Calculated properties

Q: What does DFT (LDA) give for Sc₃BSn (space group Pm3̄m) (-2% uniaxial strain along [111])?
A: The E_strained − E_unstrained is 3.855 meV/atom and the uniaxial stress (+ tensile, − compressive) is -3.319 GPa.

Task: estimate the PET-MAD-S 1.6+D3(BJ) (machine-learned potential) result for cinnabar-type HgSe (space group P3₂21) (+2.25% biaxial strain in the (0001) plane, other dimensions held).
Answer: E_strained − E_unstrained 3.675 meV/atom and average in-plane stress (σ_xx + σ_yy)/2 (tensile > 0) 0.895 GPa

Q: What does PET-OMat-S+D3(BJ) (machine-learned potential) give for Al₂AsSb (space group R3m) (+1.5% shear strain between [1-100] and [0001])?
A: The E_strained − E_unstrained is 0.496 meV/atom and the shear component of the stress tensor is 0.413 GPa.

Q: What does DFT-r2SCAN give for MgCdZn2S4 (space group P3m1) (+2% biaxial strain in the (0001) plane, other dimensions held)?
A: The E_strained − E_unstrained is 7.922 meV/atom and the average in-plane stress (σ_xx + σ_yy)/2 (tensile > 0) is 2.795 GPa.

Task: estimate the DFT-PBE result for GeSi5N8 (space group Pm) (-2.25% uniaxial strain along [001], other dimensions held) (remark: doubtful).
Answer: E_strained − E_unstrained 6.896 meV/atom

Q: What does PET-OMAD-S+D3(BJ) (machine-learned potential) give for WMo₃S₄Se₄ (space group P3m1) (+3.6% shear strain between [11-20] and [1-100])?
A: The E_strained − E_unstrained is 5.688 meV/atom and the shear component of the stress tensor is 2.954 GPa.

Q: What does PET-OMAD-S (machine-learned potential) give for SnSi₃C₂Ge₂ (space group Cm) (-0.5% biaxial strain in the (010) plane)?
A: The E_strained − E_unstrained is -0.212 meV/atom and the average in-plane stress (σ_xx + σ_yy)/2 (tensile > 0) is -0.605 GPa.

Task: estimate the PET-OMat-S (machine-learned potential) result for K₂TaNbO₆ (space group R3m) (+0.75% biaxial strain in the (0001) plane).
Answer: E_strained − E_unstrained 1.241 meV/atom and average in-plane stress (σ_xx + σ_yy)/2 (tensile > 0) 1.949 GPa

Task: estimate the DFT-r2SCAN result for wurtzite GaSb (-2% biaxial strain in the (10-10) plane).
Answer: E_strained − E_unstrained 8.883 meV/atom and average in-plane stress (σ_xx + σ_yy)/2 (tensile > 0) -2.579 GPa

Task: estimate the DFT-PBE result for Si₄GeC₃ (space group P4̄3m) (+1% uniaxial strain along [111], other dimensions held).
Answer: E_strained − E_unstrained 1.053 meV/atom and uniaxial stress (+ tensile, − compressive) 3.174 GPa

Task: estimate the rigid-ion Morse (force field) result for Zr₃TiO₈ (space group Amm2) (-0.5% uniaxial strain along [100]) (remark: doubtful).
Answer: E_strained − E_unstrained 0.221 meV/atom and uniaxial stress (+ tensile, − compressive) -1.268 GPa

Task: estimate the r2SCAN+rVV10 result for SnPtS4 (space group P2/m) (-2% biaxial strain in the (100) plane) (remark: doubtful: it includes the strain energy of another functional's geometry).
Answer: E_strained − E_unstrained 5.572 meV/atom

Task: estimate the DFT-PBEsol result for Pb2SeSO6 (space group Pm) (+1% biaxial strain in the (010) plane).
Answer: E_strained − E_unstrained 0.868 meV/atom and average in-plane stress (σ_xx + σ_yy)/2 (tensile > 0) 1.010 GPa

Task: estimate the DFT-PBEsol result for Li₄NCl (space group R3̄m) (-3% biaxial strain in the (0001) plane).
Answer: E_strained − E_unstrained 9.586 meV/atom and average in-plane stress (σ_xx + σ_yy)/2 (tensile > 0) -4.020 GPa

Task: estimate the SevenNet-0 (machine-learned potential) result for willemite-II Si₃N₄ (-1.5% biaxial strain in the (111) plane).
Answer: E_strained − E_unstrained 8.266 meV/atom and average in-plane stress (σ_xx + σ_yy)/2 (tensile > 0) -9.212 GPa

Q: What does PET-OMat-S (machine-learned potential) give for Ni₃Ag₃Sn₂ (space group Pm) (+3.6% biaxial strain in the (001) plane)?
A: The E_strained − E_unstrained is 16.10 meV/atom and the average in-plane stress (σ_xx + σ_yy)/2 (tensile > 0) is 4.042 GPa.